Computed values

Within rev-vdW-DF2, the reaction SiH3CH3* → CH3* + SiH3* on Si-terminated NiSi2(111) precovered with 9.5 Cl per nm² (1.15 nm² cell) (remark: the barrier may be too high, as the path starts above the reactants' lowest state; the surface itself rearranges; the layer rearranges into a higher form than its reference, and a lower one may exist) is found to have a d(C–Si) at the transition state for the bond being cleaved of 2.77 Å, a transition-state imaginary-mode wavenumber with immobile slab atoms, sign dropped of 122 cm⁻¹, a net adsorbate charge at the transition state from Bader analysis of -0.16 e and a change in forward activation energy on including zero-point energy of -0.04 eV.

the reaction SiCH2CHCH2* → CH2CHCH2* + Si* on Ni/Si-terminated NiSi(010) (axes b < a < c) was studied in rev-vdW-DF2 (remark: the barrier may be too low, as DFT didn't follow the whole path), where its d(C–Si) at the transition state for the bond being cleaved equals 2.65 Å, its transition-state imaginary-mode wavenumber with immobile slab atoms, sign dropped equals 24 cm⁻¹, its net adsorbate charge at the transition state from Bader analysis equals -0.20 e and its change in forward activation energy on including zero-point energy equals -0.01 eV.